DFT results

Formula & Symmetry & Functional & Volume [Å³ per atom] \\
\hline
rhombohedral Zr$_{8}$Tc & R32 & r2SCAN meta-GGA & 22.1 \\
trigonal AgTe$_{2}$ & P$\bar{3}$m1 & r2SCAN+D4 & 26.3 \\
rhombohedral MgNbO$_{3}$ & R3c & r2SCAN meta-GGA & 11.1 \\
cubic ordered In$_{0.25}$Ga$_{0.75}$ & Pm$\bar{3}$m & rev-vdW-DF2 & 21.0 \\